Task: estimate the r2SCAN+rVV10 result for BaTe$_5$ (space group No. 65).
Answer: real part of the dielectric function at 633 nm -19 and imaginary part of the dielectric function at 633 nm 25

Task: estimate the HSE06 result for RbAgHCl3 (space group C2/m).
Answer: calculated band-gap energy 4.3 eV

Task: estimate the r²SCAN result for V2CoRh (space group P4/mmm).
Answer: V 3d PDOS at E$_F$ (states/eV/V atom) 1.34, Co 3d PDOS at E$_F$ (states/eV/Co atom) 0.57 and Rh 4d PDOS at E$_F$ (states/eV/Rh atom) 0.40

Q: What does r²SCAN give for SrMgAl$_4$ (space group No. 191)?
A: The abs(C$_Q$) for Mg is 0.240 MHz, the highest nuclear quadrupole resonance frequency of magnesium is 0.072 MHz, the aluminum electric field gradient (V$_{zz}$) is 1.60 ×10²¹ V/m², the asymmetry parameter η of the Al EFG tensor is 0.00, the abs(C$_Q$) for Al is 5.67 MHz and the highest nuclear quadrupole resonance frequency of aluminum is 1.70 MHz.

Q: What does r²SCAN give for Y$_2$Ir$_3$Ga$_9$ (space group No. 63)?
A: The resistivity × MFP, worst axis is 39.6 ×10⁻¹⁶ Ω m².

Task: estimate the r2SCAN+rVV10 result for C$_6$H$_{10}$S (space group No. 15).
Answer: average Bader volume per C atom 11.1 Å³, average Bader volume per H atom 6.9 Å³ and average Bader volume per S atom 25.4 Å³

Q: What does r²SCAN give for Gd-155 Moessbauer spectrometry of NaGdSiS$_4$ (space group No. 4)?
A: The Gd IS (vs. SmPd$_3$ source) is 0.56 mm/s, the quadrupole coupling eQV_zz at the Gd site is -3.45 mm/s, the gadolinium electric field gradient (V$_{zz}$) is -7.84 ×10²¹ V/m² and the asymmetry parameter η of the Gd EFG tensor is 0.71.

Q: What does r²SCAN give for Mg3RuRh2Sn3 (space group P-62m)?
A: The heat of formation is -0.4 eV/atom.

Q: What does r2SCAN shifted to the HSE06 gap give for CuNb$_2$O$_6$ (copper niobate) (space group No. 2)?
A: The refractive index for 589 nm light polarised at an angle of 22° to the a-axis is 2.01, the n (λ = 589 nm, E at 21° to c) is 2.13 and the refractive index for 589 nm light polarised at an angle of 34° to the b-axis is 2.30.

Task: estimate the r2SCAN+rVV10 result for C$_{10}$H$_{16}$BrN$_3$ (space group No. 9).
Answer: average partial charge on carbon by Bader partitioning 0.20 e, average partial charge on hydrogen by Bader partitioning 0.17 e, average partial charge on nitrogen by Bader partitioning -1.31 e and average partial charge on bromine by Bader partitioning -0.75 e

Task: estimate the r²SCAN result for Ca$_4$Pd$_3$Pt (space group No. 123).
Answer: hyperbolic window width 0.00 eV and interband ε$_2$ averaged over 800–2500 nm 45

Task: estimate the r²SCAN result for RuSbO4 (space group I41md).
Answer: ruthenium electric field gradient (V$_{zz}$) -12.4 ×10²¹ V/m², asymmetry parameter η of the Ru EFG tensor 0.69, abs(C$_Q$) for Ru 138 MHz, highest nuclear quadrupole resonance frequency of ruthenium 38.3 MHz, antimony electric field gradient (V$_{zz}$) -6.21 ×10²¹ V/m² and asymmetry parameter η of the Sb EFG tensor 0.02

Task: estimate the r2SCAN+U result for BiFeSc$_2$O$_6$ (space group No. 146).
Answer: B$_0$ 168 GPa

Q: What does r2SCAN+U give for BaMo(BO$_3$)$_2$ (space group No. 2)?
A: The stiffness coefficient c$_{24}$ is 13.9 GPa, the stiffness coefficient c$_{25}$ is -9.2 GPa, the stiffness coefficient c$_{26}$ is 6.8 GPa, the stiffness coefficient c$_{34}$ is -0.1 GPa, the stiffness coefficient c$_{35}$ is -1.1 GPa and the stiffness coefficient c$_{36}$ is 2.2 GPa.

Task: estimate the r²SCAN result for CuRhSe$_2$ (space group No. 11).
Answer: copper electric field gradient (V$_{zz}$) -7.41 ×10²¹ V/m², asymmetry parameter η of the Cu EFG tensor 0.28, abs(C$_Q$) for Cu 39.4 MHz, highest nuclear quadrupole resonance frequency of copper 20.0 MHz, rhodium electric field gradient (V$_{zz}$) 4.82 ×10²¹ V/m² and asymmetry parameter η of the Rh EFG tensor 0.14

Q: What does r2SCAN+U give for Li$_2$Ni$_3$(P$_2$O$_7$)$_2$ (space group No. 14)?
A: The shear elastic modulus is 52.5 GPa, the modulus of elasticity in tension is 132 GPa, the Poisson's coefficient ν is 0.26, the density is 3.63 g/cm³, the modulus of hydrostatic compression is 90.7 GPa and the universal anisotropy index A^U is 0.49.